Q: What does DFT-PBEsol give for a (110)-oriented Al1 Mn2 Zn1 surface (P4/mmm) (5.7-Å-thick slab)?
A: The surface energy σ is 2.04 J/m2.